Simulation summary

Calculations on an In atom (bonded to 6 O; 3.95 Å from the defect) at interstitial H (charge -1; as H on metal; nearest metals Zn at 1.6 Å, Zn at 1.7 Å, In at 3.2 Å, In at 3.2 Å and Ga at 3.3 Å) in amorphous-phase InGaZnO4 with r²SCAN (remark: not checked against measurements; a learned potential made the glass; usually not the lowest form at this charge; without the cell's charged background, about 0.2 eV higher per unit of positive charge; with the core hole its sign may differ) yield an initial-state In 1s binding-energy shift (relative to its element's mean in the defect-free film) of -0.10 eV and an initial-state In 1s binding-energy shift (relative to the same atom without the defect) of 0.11 eV. Calculations on a free-standing (110) film of 5 cation layers cut from zinc blende (F-43m) ZnO (pristine surface, indexed using lattice parameters 4.5, 4.5 and 4.5 Å) with r2SCAN+rVV10 (remark: the same calculation in HSE06 missed its lab check; the k-mesh can miss a band edge) yield an ionisation energy (from the bulk band edge, mean of both faces) of 6.28 eV. With r²SCAN, we obtain for Ge (space group No. 227) (sheared along [1-10] on (110), cell otherwise free to relax) a true shear stress (at 21% shear strain) of 6.61 GPa, a true shear stress (at 24.5% shear strain) of 7.00 GPa, a true shear stress (at 28% shear strain) of 7.15 GPa, a true shear stress (at 31.5% shear strain) of 7.27 GPa, a true shear stress (at 35% shear strain) of 7.18 GPa and a true shear stress (at 38.5% shear strain) of 7.03 GPa. Calculations on a surface O atom (bonded to H and 2 Hf; donating an H bond to Br; 0.1 Å above the adsorbate-free surface's top heavy atom) beside reacted HBr (split into Br (on Hf) and H (on O)) on clean monoclinic HfO2(001) surface (θ = 0.95 nm⁻²) with r2SCAN ΔSCF on r2SCAN+rVV10 geometries (remark: its lab check passed, but had no case like this; the surface is metastable, as it has a lower form; other products may be lower) yield a core-level O 1s binding energy (from the vacuum level of the adsorbate-free surface, calibrated to one measured line) of 537.48 eV, a core-level O 1s binding-energy shift (relative to the substrate's own line) of 1.43 eV, an initial-state part of the O 1s shift (relative to the substrate's own line) of 0.44 eV and a final-state (screening) part of the O 1s shift (relative to the substrate's own line) of 0.99 eV. With r2SCAN-D4//PBE0-D3(BJ), we obtain for the gas-phase reaction V(NtBu)(OMe)3 → V(NtBu)(OMe)2 + OMe (remark: not checked against measurements) a bond dissociation enthalpy at 298 K of 359.0 kJ/mol. With PBEsol on r2SCAN geometries, we obtain for a cobalt-for-carbon substitution in Mo2C (space group No. 60) (chemical potentials bounded by the elemental phases or spontaneous vacancy formation, competing compounds not considered) (remark: not checked against measurements) a solution energy (Mo-rich, Co from bulk Co) of 3.41 eV and a solution energy (C-rich, Co from bulk Co) of 4.01 eV. Calculations on the 8-formula-unit cell of α-PbO2-phase TiO2 containing 1 Y and 1 Ta in place of Ti atoms (relaxed to zero stress, lowest-energy configuration sampled) with GGA-PBEsol (remark: the same calculation in r2SCAN+rVV10 missed its lab check; the α-PbO2-type cell is partly reconstructed; these methods wrongly put other TiO2 phases below rutile; the α-PbO2-type cell's phonons weren't tested) yield an energy relative to the rutile phase of -79.7 meV per formula unit. Calculations on the reaction SiH2* → SiH* + H* (decomposition of an adsorbed fragment; the group's H moves to a surface Si atom that is bonded to its site) bridging neighbouring atoms of two dimers in one row (Si and Si) on otherwise clean Si(001)-2×1, strained by −3.0% in its plane (2.22 nm² cell) with transition-state theory on HSE06-D3(BJ)//r2SCAN+rVV10 (remark: r2SCAN+rVV10 missed its lab check on barriers; a spin crossing wasn't calculated; a state with two lone dangling bonds may have a lower, spin-polarized form) yield a log10 of the rate constant of crossing the barrier in s⁻¹ (400 °C) of 5.5, a log10 of the rate constant of crossing the barrier in s⁻¹ (600 °C) of 7.2, a log10 of the rate constant of crossing the barrier in s⁻¹ (800 °C) of 8.3 and a log10 of the rate constant of crossing the barrier in s⁻¹ (1000 °C) of 9.1.